| Compound | Space group | Case | Theory | Remark | Volume per atom [A^3/atom] |
|---|---|---|---|---|---|
| Hf2GaN | R3m, no. 160 | under 7.5 GPa pressure | DFT (PBEsol) | - | 15 |
| SnGeS4 | I-4 | +1.5% biaxial strain in the (100) plane | DFT (r2SCAN) | - | 27 |
| Cd2HgS2Se | P1 | - | DFT (PBEsol) | - | 23 |
| BaAlGaSiSe6 | P1, no. 1 | - | DFT (r2SCAN) | - | 27 |
| WMoO6 | R3m, no. 160 | under 4 GPa pressure | N12 | - | 14 |
| IrAgCu2 | Pmm2, no. 25 | - | hybrid DFT (HSE06) | - | 14 |
| TaNbSi | Fmmm | - | hybrid DFT (HSE06) | - | 16 |
| Sr3MgCo2O6 | C2, no. 5 | - | DFT (PBEsol) | not the ground state | 15 |
| MgYNO | Pmc2_1, no. 26 | - | DFT (r2SCAN) | - | 14 |
| Mg6ZnO7 | R-3m, no. 166 | under 2 GPa pressure | rigid-ion Morse (force field) | - | 9 |
| Co3CuAl2 | P4mm | +1.5% biaxial strain in the (001) plane | DFT (r2SCAN) | - | 12 |
| CaAlNO | Pmc2_1, no. 26 | - | r2SCAN+D3(BJ)-ATM | - | 13 |
| Ru3Co2Al5 | P4/mmm, no. 123 | - | rSCAN | - | 13 |
| K3AuC4N4 | R3c, no. 161 | - | PET-OMat-S (machine-learned potential) | - | 21 |
| Sr2MgCu | P4mm, no. 99 | - | DFT (PBEsol) | - | 30 |
| vanadium disulfide (VS2) | P4_2/mnm, no. 136 | - | DFT (PBEsol) | - | 17 |
| Nb10CoRh | C2/m, no. 12 | - | hybrid DFT (HSE06) | - | 17 |
| La3YO | Pm-3m, no. 221 | under 0.5 GPa pressure | PET-OMat-S (machine-learned potential) | - | 28 |
| Nb2W5 | R-3m, no. 166 | - | r2SCAN+SOC | - | 16 |
| Nb2Ru3Sn2 | R3m, no. 160 | - | MACE-MPA-0 (machine-learned potential) | - | 18 |
| TiAg2 | P6/mmm | - | rMS-RPBEl | - | 17 |
| Hf3Se5Te | R3 | - | HSE06+D3 | - | 27 |
| WRu2Si | P4/mmm, no. 123 | - | DFT-LDA | - | 13 |
| CdZn3Se3Te | R3m, no. 160 | - | DFT (r2SCAN) | - | 26 |